2-atom Mo nanocluster on the (0001) face of 4H-SiC, with one hydrogen atom bound to each outermost silicon atom, putative ground state, reactive adsorption included
functional: rev-vdW-DF2
remark: the same calculation in r2SCAN+rVV10 missed its lab check; it reacts with the surface, and a lower structure may well be missing
binding energy per atom relative to isolated adatoms (positive = bound): 1.41 eV
formation energy per atom with respect to bulk metal: 3.27 eV
average energy per atom needed to remove all atoms of the cluster from the surface to vacuum as free atoms: 3.49 eV

rutile-type TiO2 with 2 substitutional Ga on the Ti sublattice and 1 vacancy on the O sublattice per 8-formula-unit cell, pseudomorphic (110) film on RuO2, lowest-energy arrangement identified, space group P1, parent rutile axes, a ≤ b, single-domain constant-strain response at 0 K
functional: DFT (LDA)
remark: the same calculation in r2SCAN+rVV10 missed its lab check; for one orientation of the dopants; the cell is polar, so this may be a frozen ferroelectric's response; undoped rutile TiO2 comes out much too soft
out-of-plane dielectric constant between fields of ±1 MV/cm: 82.4
change in out-of-plane polarization from 0 to 1 MV/cm, for the stiffer sign of the field: 5.62 μC cm⁻²
volumetric energy storage density (ESD) at 1 MV/cm across the film thickness in the stiffer bias polarity: 2.69 J/cm³

a-HfO2 (6.7 OH/nm²), reaction O-H* + Hf(OtBu)4 → O-Hf(OtBu)3* + tBuOH (Hf(OtBu)4 = tetrakis(tert-butoxo)hafnium) at a full inhibitor layer of (dimethylamino)trimethylsilane (bound by SiMe3(NMe2) + H* → SiC3H9* + C2H7N; 2.5 per nm²), supercell area 1.19 nm², p_gas = 10 Pa
functional: transition-state theory on optB88-vdW//r2SCAN+rVV10
remark: not checked against measurements; a surface atom is drawn up, over an unknown barrier; crowded by its periodic images; from a constrained structure, not a true saddle; one patch of a glass that a learned potential made; the top may be a constrained point on the way into the layer; with estimated vibrations
Arrhenius activation energy of the reaction from the adsorbed state at 250 °C: 1.24 eV
decadic logarithm of the rate coefficient in s⁻¹ for reaction out of the adsorbed state at 250 °C: -3.2

InSb-I, H_i
functional: DD-RSH-CAM + a hydrogenic model with r2SCAN's band mass
remark: an unsure finite-size correction; spin-orbit coupling matters here, and is left out; this method missed its lab check
(+1/0) defect level above the top of the valence band: 0.44 eV
(+1/0) defect level below the bottom of the conduction band: 0.00 eV

fivefold-coordinated site on the α-AlF3 (01-12) surface, reaction AlI2* + F* + HI(g) → AlI3* + HF(g) at a top Al atom (originally bonded to 5 F), 1.92 nm² supercell
functional: rev-vdW-DF2//r2SCAN+rVV10
remark: not checked against measurements; a state may be metastable
reaction energy of the ligand uptake step: 1.38 eV

DB_Si (Si2O back-bond configuration) with added Cl near the HfO2/Si(001) interface, in the silicon layer, 0.6 Å away from interface 2 with HfO2, bottom (001) face
functional: hybrid DFT (HSE06)
remark: one site in one model
net spin moment of the cell at charge 0: 0.00 μB
shortest bond distance from the Cl atom, to a neighbouring Si, charge state 0: 2.082 Å
IAO partial charge on Cl (charge state 0): -0.27 e

Al(C2H5)3Br* → Al(C2H5)3* + Br* on the Al-terminated Al3Ta(110) surface
functional: r2SCAN+rVV10//rev-vdW-DF2
remark: the same calculation in rev-vdW-DF2 missed its lab check; the barrier may be too low, as DFT didn't follow the whole path
forward barrier E_a,fwd, referenced to the adsorbed reactant: 0.46 eV

Ta (Im-3m), Bi on Ta's site at the top of the slip by 1/2[1-11] on (110)
functional: PBEsol on r2SCAN geometries
remark: not checked against measurements
ΔE_seg (site adjacent to the fault plane, nearest position, negative = segregation favored): -0.135 eV